DFT results

According to ωB97X-D3(BJ), gaseous InFCl⁻ (singlet, anion of: chlorofluoroindium) has a Hirshfeld partial charge on indium of 0.02 e, a Hirshfeld partial charge on fluorine of -0.49 e and a Hirshfeld partial charge on chlorine of -0.53 e.
According to PBE0-D3(BJ)/SMD//B3LYP-D4, the aqueous reaction HCl + Ge(OH)2(SiH3)2 → GeCl(OH)2(SiH3) + SiH4 (undissociated molecules at 1 mol/L in pure water, no explicit solvent) (remark: checked against only a few measurements) has a free energy of reaction ΔGr (T = 25 °C) of -69.8 kJ mol⁻¹.
At the harmonic transition-state theory on optB88-vdW//rev-vdW-DF2 level, the reaction PH2* → PH* + H* on Al/Ni-terminated NiAl(110) (remark: the same calculation in rev-vdW-DF2 missed its lab check on barriers) shows a log10 of the forward rate coefficient in s⁻¹ at 200 °C of 10.9, a log10 of the forward rate coefficient in s⁻¹ at 300 °C of 11.3, a log10 of the forward rate coefficient in s⁻¹ at 400 °C of 11.6 and a log10 of the backward rate constant in site⁻¹ s⁻¹ at 300 °C and unit coverages of 6.3.
According to r²SCAN on r²SCAN+rVV10 geometries, reacted InMe3 (split into CH3In (on Ir) and 2 × CH3 (on Ir)) on Ir(111) surface with a 1/4 ML (2×2) oxygen overlayer in fcc hollow sites (adsorbate coverage of 0.98 per nm²) (remark: other products may be lower) has a WF after adsorption of 4.69 eV.
According to ωB97M-V/SMD//B3LYP-D4 with no outer waters, [Zn(C4H4NO2)(H2O)5]⁺ dissolved in water (octahedral, singlet, ligand bound by 1 amide N; ligand, in any protonation state: succinimidate) has a Wiberg bond order from Zn to the ligand's amide N of 0.18, a lowest Zn–O(H2O) WBI of 0.09 and a max. WBI(Zn–OH2) of 0.11.
According to r²SCAN on r²SCAN+rVV10 geometries, free-standing Al2O3(001) (θ parent phase, C2/m, thickness of 7 cation layers) (orientation given in the axes of a 11.8 × 2.9 × 5.6 Å cell, both faces clean) (remark: not checked against measurements) has a specific surface energy (mean of both faces) of 1.92 J/m², an energy relative to the bulk α (corundum, R-3c) phase of 346.5 meV per cation, an energy of the crystal that it was cut from relative to the bulk α (corundum, R-3c) phase of 54.6 meV per cation and an absolute difference in E_vac between the top and bottom surfaces of 1.78 eV.
At the PBE0-D3(BJ) level, the gas-phase reaction Si(OH) → Si + OH shows an initial-state Si-O bond length for the ligand that is lost of 1.650 Å, a sum of Wiberg-Mayer bond orders to the leaving ligand of 1.06, a relaxed bond stiffness (inverse compliance) of the bond being cleaved of 447 N/m, an atoms-in-molecules (AIM) charge on the leaving ligand in the reactant of -0.83 e and a non-ZPE-corrected dissociation energy to fragments in their unrelaxed geometries of 489 kJ mol⁻¹.
According to r²SCAN+rVV10, the band of the bend of OH bonded to Si (mixed with the motion of the slab's own bonds; Si-O stretch of OH bonded to Si; 2 modes per cell) at the reacting site before the step O-H* + GaMe3 → O-GaMe2* + CH4 on hydroxylated α-cristobalite SiO2(101) (single silanols, 4.9 OH/nm²) (simulation cell of 1.6 nm²) (remark: such values missed their lab check in r2SCAN+rVV10) has a harmonic frequency ω of the band's lowest-frequency mode of 957 1/cm and a highest harmonic normal-mode frequency within the band of 983 1/cm.
At the LAK on r²SCAN geometries level, a Ga atom (bonded to 5 O; 2.69 Å from the defect) at interstitial H (charge -1; as H on metal; nearest metals Zn at 1.6 Å, Ga at 2.6 Å, Ga at 2.7 Å, Ga at 3.1 Å and Ga at 3.1 Å) in amorphous In-Ga-Zn oxide (In:Ga:Zn = 2:3:1) (remark: such values missed their lab check; a learned potential made the glass; usually not the lowest form at this charge) shows a ⁷¹Ga NMR quadrupolar coupling parameter C_Q of -17.8 MHz.
According to r²SCAN+rVV10, vacancy-compensated Sr-doped Pca2₁ Hf0.5Zr0.5O2, Sr on 3.12% of cation sites and vacancies on 1.56% of O sites (fully relaxed, single Zr16Hf15SrO63 SQS) has a mean Sr charge state from Bader partitioning, positive for electron loss of 1.59 e, a mean Hf charge state from Bader partitioning, positive for electron loss of 2.73 e, a mean Zr charge state from Bader partitioning, positive for electron loss of 2.69 e and a mean O charge state from Bader partitioning, positive for electron loss of -1.36 e.
According to r²SCAN ΔSCF on r²SCAN+rVV10 geometries, a C atom (bonded to 2 H, N and C; one of 2 alike) of intact adsorbed HNEt2 on bare RuAl(110) surface (adsorbate coverage of 1.00 per nm²) (remark: not checked against measurements) has an initial-state part of the C 1s shift (relative to C bonded to 2 H, N and C in gaseous HNEt2, after adding the adsorbate-free surface's work function) of 1.82 eV.
According to HSE, the B-F pair (B(Ge)–F(i)) in α-germanium (most favourable atomic arrangement for each defect charge) has an algebraically smallest eigenvalue of Pij, the elastic dipole tensor, in the 0 charge state (positive if the crystal expands) of -5.5 eV, a second-largest principal component of the elastic dipole tensor for charge state 0 (positive if the defect expands the lattice) of -5.5 eV and a largest principal value of the elastic dipole tensor in charge state 0 (positive for lattice expansion) of 7.7 eV.
At the r²SCAN+rVV10 level, the reaction Si-O + HF → Si-F + H-O of one molecule with one Si-O bond in borosilicate glass with an atomic ratio B:Si = 4:15 (modeled as Si30B8O72) (lowest of all such bonds tested) (remark: barely checked against measurements; the glass is a bond-switching model; probably about 0.2 eV too low, to judge by coupled cluster on molecules) shows a TS energy (relative to the isolated molecule and bare glass) of 0.54 eV.
According to LDA on r²SCAN geometries, the inclusion of four hexagonally stacked layers on (111) in zinc telluride (F-43m) (both interfaces combined) (remark: not checked against measurements) has a fault energy per unit area of 49.9 mJ/m².
At the rev-vdW-DF2 level, the reaction RuCl2(CO)2* → RuCl2(CO)* + CO* on Ru(0001) precovered with 4.9 I per nm² (1.02 nm² cell) (remark: this method missed its lab check on clean surfaces' barriers; the barrier may be too low, as DFT didn't follow the whole path) shows a reaction barrier measured from the adsorbed reactant of 0.68 eV and a reverse activation barrier from the separately adsorbed products of 1.84 eV.
At the r²SCAN on r²SCAN+rVV10 geometries level, one Kr atom in non-crystalline ZrO2 (lowest-energy interstitial site of one cell, centre 2.2 Å from the nearest pristine host atom, shortest contact with the host Kr···O 2.64 Å) (remark: not checked against measurements; a learned potential made the glass) shows an E(host + dissolved gas) − E(host) − E(free gas) of 2.18 eV.